[PBEsol] Y2Ge2O7 (C2/m): shear modulus (Hill average) = 47.03 GPa, Young's modulus (Hill average) = 125.7 GPa, Poisson's ratio (Hill average) = 0.337, longitudinal speed of sound in a polycrystal = 6.381 km/s, transverse speed of sound in a polycrystal = 3.167 km/s
[rigid-ion Morse (force field)] SrZnO2 (P4/mmm): shear modulus (Hill average) = 53.60 GPa, Young's modulus (Hill average) = 134.6 GPa, elastic constant C11 = 159.8 GPa, elastic constant C12 = 71.72 GPa, elastic constant C13 = 44.04 GPa, elastic constant C33 = 187.7 GPa
[PET-MAD-S 1.6 (machine-learned potential)] Tl3NbS2Se2 (Fmm2): shear modulus (Hill average) = 5.68 GPa, Young's modulus (Hill average) = 15.74 GPa, Poisson's ratio (Hill average) = 0.385, longitudinal speed of sound in a polycrystal = 2.184 km/s, transverse speed of sound in a polycrystal = 0.946 km/s, elastic Debye temperature = 102.0 K
[GFN1-xTB (tight binding)] InAl2P3 (Imm2): shear modulus (Hill average) = 32.08 GPa, Young's modulus (Hill average) = 83.37 GPa
[PET-MAD-S 1.6 (machine-learned potential)] Sc2InN3 (P-3m1): shear modulus (Hill average) = 129.2 GPa, Young's modulus (Hill average) = 316.9 GPa, elastic constant C11 = 394.6 GPa, elastic constant C12 = 101.7 GPa, elastic constant C13 = 88.46 GPa, elastic constant C33 = 395.3 GPa
[SevenNet-l3i5 (machine-learned potential)] ScAlO3 (R32): shear modulus (Hill average) = 95.68 GPa, Young's modulus (Hill average) = 246.8 GPa, elastic constant C11 = 351.9 GPa, elastic constant C12 = 154.1 GPa, elastic constant C13 = 117.2 GPa, elastic constant C33 = 295.7 GPa; vs measured: ScAlO3 (perovskite, Pnma): shear modulus 140 GPa (isotropic aggregate value)
[MACE-MPA-0 (machine-learned potential)] Zn2STe (R3m): shear modulus (Hill average) = 21.08 GPa, Young's modulus (Hill average) = 55.26 GPa, elastic constant C11 = 82.02 GPa, elastic constant C12 = 33.09 GPa, elastic constant C13 = 26.77 GPa, elastic constant C33 = 101.9 GPa
[PBEsol] CdHg2Zn2Te5 (Imm2): shear modulus (Hill average) = 17.04 GPa, Young's modulus (Hill average) = 45.36 GPa, Poisson's ratio (Hill average) = 0.331, longitudinal speed of sound in a polycrystal = 3.170 km/s, transverse speed of sound in a polycrystal = 1.593 km/s, elastic Debye temperature = 168.0 K